*SiHOCH(CH2N(CH3)2)(CH3) → *dmap + *SiH step on nickel (111), dmap: 1-dimethylamino-2-propoxide by rev-vdW-DF2 (remark: this method missed its lab check) -> forward activation barrier from the adsorbed reactant 0.95 eV
reaction Si2* → 2 Si* on Si-terminated CoSi2(111) by RPBE//rev-vdW-DF2 -> forward activation barrier from the adsorbed reactant 0.25 eV
the reaction SiHI* → SiH* + I* on Si-terminated TiSi(210) (axes b < c < a) by optB88-vdW//rev-vdW-DF2 (remark: the same calculation in rev-vdW-DF2 missed its lab check; the saddle has no imaginary mode on a rigid slab) -> forward activation barrier from the adsorbed reactant 0.19 eV
surface reaction CH2C(CH2)NCHC_ads → CH2C(CH2)N_ads + CHC_ads on NiSi2(111), Si termination by rev-vdW-DF2 (remark: this method missed its lab check) -> forward activation barrier from the adsorbed reactant 1.46 eV
the reaction BO* → B* + O* on Al/Ni-terminated NiAl(110) by r²SCAN+rVV10//rev-vdW-DF2 (remark: the same calculation in rev-vdW-DF2 missed its lab check; the barrier may be too low, as DFT didn't follow the whole path) -> forward activation barrier from the adsorbed reactant 1.41 eV
reaction AlH2(EtCp)* → AlH2* + (EtCp)* on Al/Co-terminated CoAl(110) by optB88-vdW//rev-vdW-DF2 (remark: the same calculation in rev-vdW-DF2 missed its lab check; the saddle has no imaginary mode on a rigid slab) -> forward activation barrier from the adsorbed reactant 0.58 eV, transition-state energy referenced to the vapor-phase reactant -3.06 eV
cyclo[CCHCHCHCH](a) → CHCHCHCHC(a) step on a TiN(100) slab with mixed N–Ti termination by rev-vdW-DF2 (remark: this method missed its lab check) -> forward activation barrier from the adsorbed reactant 1.86 eV
the reaction Al(CH3CH(CH2)CH3)Cl* → AlCl* + CH3CH(CH2)CH3* on Al-terminated RuAl(100) by RPBE//rev-vdW-DF2 -> forward activation barrier from the adsorbed reactant 0.91 eV
BH2N(CH3)2* dissociation into N(CH3)2* and BH2* on Mo(321) by optB88-vdW//rev-vdW-DF2 (remark: the same calculation in rev-vdW-DF2 missed its lab check) -> forward activation barrier from the adsorbed reactant 0.91 eV, transition-state energy referenced to the vapor-phase reactant -1.33 eV
elementary step CH3CH2CH* + * → CH3CH2C* + H* on Ir(111) by RPBE//rev-vdW-DF2 (remark: the saddle is mainly another motion than the bond's breaking; the top lies below the separated reactants or products) -> forward activation barrier from the adsorbed reactant -0.02 eV
dissociation of adsorbed SiBrCl into SiBr* and Cl* on Si-terminated Mo3Si(110) by rev-vdW-DF2 (remark: this method missed its lab check) -> forward activation barrier from the adsorbed reactant 0.45 eV
splitting of an adsorbed CHCCHC molecule into 2 CHC adspecies on Cu(111) by r²SCAN+rVV10//rev-vdW-DF2 (remark: the same calculation in rev-vdW-DF2 missed its lab check) -> forward activation barrier from the adsorbed reactant 1.04 eV
elementary step CF2* + * → CF* + F* on Co(0001) by optB88-vdW//rev-vdW-DF2 (remark: the same calculation in rev-vdW-DF2 missed its lab check) -> forward activation barrier from the adsorbed reactant 0.19 eV
CH3CHCH2(ads) → CH3CHCH(ads) + H(ads) on Si-terminated C54-phase TiSi2(111) by r²SCAN+rVV10//rev-vdW-DF2 (remark: the same calculation in rev-vdW-DF2 missed its lab check) -> forward activation barrier from the adsorbed reactant 0.78 eV, transition-state energy referenced to the vapor-phase reactant -0.07 eV
loss of one H atom from adsorbed CH3CHO to the Al/Rh-terminated RhAl(110) surface, leaving CH3CO* and H* by RPBE//rev-vdW-DF2 -> forward activation barrier from the adsorbed reactant 0.37 eV, transition-state energy referenced to the vapor-phase reactant 0.28 eV
CCHC(CC)CHCHCC* dissociation into CCHCCHCHCC* and C2* on O-precovered Ru(0001) (7.9 O/nm²), surface cell area 1.02 nm² by RPBE//rev-vdW-DF2 (remark: the layer rearranges into a higher form than its reference, and a lower one may exist) -> forward activation barrier from the adsorbed reactant 1.45 eV, reverse activation barrier from the separately adsorbed products 0.62 eV, ΔΔE_TS (covered − clean, each vs. gas phase) 3.47 eV